Calculated properties

| formula | space group | case | method | remark | result |
|---|---|---|---|---|---|
| Sc-Hf-Zr-Ir compound Sc3HfZr2Ir6 | Cmmm | - | optB88-vdW | - | density of states N(E) averaged over approximately E_F ± 0.4 eV 0.617 states/eV per atom |
| Mn4CrO8 (manganese chromium oxide) | C2/m | - | PBEsol | not the ground state | density of states N(E) averaged over approximately E_F ± 0.4 eV 0.426 states/eV per atom; spin polarisation in the vicinity of the Fermi level 4.72 %; highest spin moment of any atom 3.570 μB |
| Ti6GaSi | P-6m2 | As substituting for Si, 1 in 6 | PBEsol | - | density of states N(E) averaged over approximately E_F ± 0.4 eV 0.988 states/eV per atom |
| IrB3 (iridium boride) | P63/mmc | C replacing B (6-fold site), 1 of 54 replaced | HSE06 | - | density of states N(E) averaged over approximately E_F ± 0.4 eV 0.307 states/eV per atom |
| VGe2 | I4/mmm | neutral B interstitial, 27-atom cell | PBEsol | - | density of states N(E) averaged over approximately E_F ± 0.4 eV 0.416 states/eV per atom |
| Nb-Ir compound NbIr2 | P-1 | - | PBEsol | - | density of states N(E) averaged over approximately E_F ± 0.4 eV 0.731 states/eV per atom |
| Pd-Au-Zn compound Pd9Au2Zn | P4/mmm | Cu replacing Pd (site 1 of 4), 1 of 18 replaced | HSE06 | - | density of states N(E) averaged over approximately E_F ± 0.4 eV 0.662 states/eV per atom |
| AlC2Nb4P | P-6m2 | Ge replacing Al, 1 of 4 replaced | r2SCAN+D3(BJ)-ATM | - | density of states N(E) averaged over approximately E_F ± 0.4 eV 0.373 states/eV per atom |
| CMoNTi | P63mc | - | r2SCAN | - | density of states N(E) averaged over approximately E_F ± 0.4 eV 0.399 states/eV per atom; spin polarisation in the vicinity of the Fermi level -7.52 %; highest spin moment of any atom 0.517 μB |
| Ca2ZrPt3Ge4 | P-4m2 | neutral Pt vacancy (8-fold site), 30-atom cell | r2SCAN | - | density of states N(E) averaged over approximately E_F ± 0.4 eV 0.444 states/eV per atom |
| Co2FeAl | Fm-3m | Sb substituting for Fe, 1 in 8 | HSE06 | doubtful | density of states N(E) averaged over approximately E_F ± 0.4 eV 0.368 states/eV per atom; spin polarisation in the vicinity of the Fermi level -23.38 % |
| ordered Hf0.5Ti1.5NbC3 | C2/m | B replacing C (site 2 of 2), 1 of 18 replaced | r2SCAN | - | density of states N(E) averaged over approximately E_F ± 0.4 eV 0.250 states/eV per atom |
| Ti-Al compound Ti2Al3 | P4/m | Ga replacing Al (next to 6 Al and 6 Ti), 1 of 24 replaced | r2SCAN | - | density of states N(E) averaged over approximately E_F ± 0.4 eV 0.558 states/eV per atom |
| Ti3Mn8Al | P3m1 | neutral Ti vacancy (next to 1 Al, 12 Mn and 3 Ti), 36-atom cell | PBEsol | - | density of states N(E) averaged over approximately E_F ± 0.4 eV 1.137 states/eV per atom |
| BaYMn4P4 (barium yttrium manganese phosphide) | P4/mmm | - | r2SCAN+rVV10 | - | density of states N(E) averaged over approximately E_F ± 0.4 eV 0.422 states/eV per atom; spin polarisation in the vicinity of the Fermi level 3.32 %; highest spin moment of any atom 2.146 μB |
| LaPt4Ga6 | P-6m2 | Pd substituting for Pt (8-fold site), 1 in 12 | HSE06 | - | density of states N(E) averaged over approximately E_F ± 0.4 eV 0.304 states/eV per atom |
| Hf-Zr-Ti-Ag compound Hf3Zr2TiAg6 | Cmm2 | - | HSE06 | - | density of states N(E) averaged over approximately E_F ± 0.4 eV 0.437 states/eV per atom; excess enthalpy over a mechanical mixture of P4mm HfZrAg2 and P4mm HfTiAg2 7.535 meV/atom |
| D022 NbPd3 | - | Sc replacing Pd (site 1 of 2), 1 of 27 replaced | HSE06 | - | density of states N(E) averaged over approximately E_F ± 0.4 eV 0.422 states/eV per atom |
| 2H-tantalum disulfide | P63/mmc | - | mBEEF | - | density of states N(E) averaged over approximately E_F ± 0.4 eV 0.621 states/eV per atom |
| Mg2YSi2 (magnesium yttrium silicide) | P2/m | - | mBEEF | - | density of states N(E) averaged over approximately E_F ± 0.4 eV 0.299 states/eV per atom |
| V6MnCo | P4/mmm | neutral H interstitial, 32-atom cell | HSE06 | - | density of states N(E) averaged over approximately E_F ± 0.4 eV 0.583 states/eV per atom |
| Ca2InGa3Al4 | P-4m2 | neutral Ga vacancy (4-fold site), 40-atom cell | HSEsol | - | density of states N(E) averaged over approximately E_F ± 0.4 eV 0.234 states/eV per atom |
| gamma′-trinickel aluminide | Pm-3m | Ge replacing Al, 25% Ge doping | SCAN+rVV10 | - | density of states N(E) averaged over approximately E_F ± 0.4 eV 0.589 states/eV per atom; spin polarisation in the vicinity of the Fermi level -44.27 %; net spin magnetisation per cell 3.21 μB; highest spin moment of any atom 0.298 μB |
| La-Zn-In compound LaZnIn | P63mc | Ag replacing Zn, 1 of 8 replaced | r2SCAN | - | density of states N(E) averaged over approximately E_F ± 0.4 eV 0.482 states/eV per atom |